Calculated properties

| Crystal | Symmetry | Functional | Result |
|---|---|---|---|
| CsS₂Sb | R3̄m | GGA-PBEsol | elastic constant C13 29.28 GPa; elastic constant C33 82.36 GPa; elastic constant C44 27.23 GPa; Poisson's ratio (Hill average) 0.262; longitudinal speed of sound in a polycrystal 4.001 km/s; transverse speed of sound in a polycrystal 2.271 km/s |
| BaLaO₆Sn₂ | Fm3̄m | GGA-PBEsol | energy of formation -2.23 eV per atom |